Computed values

FeGa2Al6(10-10) slab (P-62m), 18.2 Å film by PBEsol => surface energy 1.02 J/m2